Computed values

[r2SCAN+D4] In3Ga2AsSb4(100) slab (Imm2, No. 44), slab thickness = 8.9 Å: ionization potential = 4.73 eV
[HISS+SOC] YMoN3(001) slab (C2/c, No. 15), slab thickness = 11.5 Å: ionization potential = 6.73 eV
[hybrid DFT (HSE06)] TiWO5(010) slab (Cm, No. 8), slab thickness = 7.6 Å: ionization potential = 8.03 eV
[TASK] PH4I (P4/nmm, No. 129), isolated sheet, 3 monolayers: ionization potential = 7.06 eV
[HSE12s] Cs6AlSb3(010) slab (P2_1/m, No. 11), slab thickness = 6.4 Å: ionization potential = 1.76 eV
[hybrid DFT (HSE06)] VAlF5 (Immm), (001) surface, 7.6 Å film: ionization potential = 8.04 eV
[DFT (PBEsol)] ordered Cs0.8K0.2H(11-20) slab (R-3m, No. 166), slab thickness = 4.3 Å: ionization potential = 3.15 eV
[DFT-LDA] Ba2TlPCl2 (P-6m2), (11-20) surface, 8.9 Å film: ionization potential = 3.15 eV
[hybrid DFT (HSE06)] LiPoO2Br(001) slab (P2_1/m, No. 11), slab thickness = 14.4 Å: ionization potential = 6.52 eV
[hybrid DFT (HSE06)] CdInPSe, (11-20) film, about 8 Å thick (on the ordered crystal's own axes), with As for the outermost P: ionization potential = 5.80 eV
[r2SCAN+D3(BJ)] H2P2ZrO6 (P-3), sheet, 1 layer: ionization potential = 7.21 eV
[DFT-LDA] Mo3S3SeTe2 (Cm, No. 8), isolated sheet, 2 monolayers (remark: doubtful): ionization potential = 4.39 eV
[DFT (r2SCAN)] CaZnO2(10-10) slab (P3_121, No. 152), slab thickness = 11.0 Å: ionization potential = 4.95 eV
[r2SCAN+D3(BJ)-ATM] CaBi2S4, isolated sheet: ionization potential = 6.74 eV
[DFT (r2SCAN)] AgIn2SbTe2 (Cmc21), (110) surface, 13.7 Å film: ionization potential = 4.65 eV
[HSE12] Sc2Se (Pnma), (100) surface, 3.6 Å film: ionization potential = 3.56 eV
[DFT (r2SCAN)] SrYSe2F (P4/nmm), (100) surface, 4.1 Å film: ionization potential = 5.36 eV
[DFT (r2SCAN)] ordered Sc0.2In0.8N(100) slab (I4/m, No. 87), slab thickness = 7.3 Å (remark: doubtful: the cells may differ in a second way, such as a distortion that only some of them made, so their differences needn't come from the stated change): ionization potential = 4.45 eV
[HISS] NiPtO3 (R-3), (11-20) surface, 5.1 Å film (remark: not the ground state): ionization potential = 7.59 eV
[DFT-LDA] BaMg2O3(100) slab (Immm, No. 71), slab thickness = 5.3 Å: ionization potential = 4.39 eV
[r2SCAN+D3(BJ)] Fr2Zn2Te3(010) slab (C2/m, No. 12), slab thickness = 8.9 Å (remark: doubtful: the cells may differ in a second way, such as a distortion that only some of them made, so their differences needn't come from the stated change): ionization potential = 4.54 eV
[DFT (r2SCAN)] Mg2CdZn2Se5(11-20) slab (R3m, No. 160), slab thickness = 6.2 Å: ionization potential = 5.98 eV
[r2SCAN+D3(BJ)-ATM+SOC] ordered InSe0.5S0.5 (Pmn2_1, No. 31), isolated sheet, 2 monolayers: ionization potential = 6.09 eV
[AM05] MgHg2ZnS4(11-20) slab (R3m, No. 160), slab thickness = 4.0 Å: ionization potential = 5.82 eV
[DFT (PBEsol)] HgZn3SSe3(010) slab (Cm, No. 8), slab thickness = 6.0 Å: ionization potential = 5.64 eV
[HSE06+D3(BJ)] NbCoTe2 (P3m1), sheet, 1 layer (remark: doubtful): ionization potential = 5.29 eV
[hybrid DFT (HSE06)] Na3ScBr6 (P-31c), (0001) surface, 12.9 Å film: ionization potential = 8.42 eV
[DFT (PBEsol)] ordered Cd0.25Hg0.75Te(11-20) slab (R3m, No. 160), slab thickness = 6.9 Å: ionization potential = 4.96 eV
[DFT (r2SCAN)] 2H-CuAlO2(10-10) slab (P6_3/mmc, No. 194), slab thickness = 12.3 Å: ionization potential = 4.82 eV
[HISS] aragonite CaCO3(001) slab (Pnma, No. 62), slab thickness = 15.9 Å: ionization potential = 6.96 eV
[DFT (r2SCAN)] BiCoO3(001) slab (Pnma, No. 62), slab thickness = 10.6 Å: ionization potential = 4.40 eV
[vdW-DF2] SnWMoS6, neutral point defect V_S (next to 1 Sn and 2 W) in a sheet, 27 atoms per supercell: ionization potential = 5.71 eV